When F interstitial migration in Re [P6₃/mmc, hexagonal] (highest-lying saddle-point configuration for fluorine migration in the [001] direction, 3-fold coordinated by rhenium) is calculated with r²SCAN, the nearest F–Re separation is 1.95 Å, the F offset from the nearest ideal Re position is 1.60 Å and the F hop length is 0.94 Å.